Simulation summary

- Mo2MgSi2 in P4/mbm, No. 127: r²SCAN imaginary part of the interband dielectric function at 3 eV 16, imaginary part of the interband dielectric function at 5 eV 12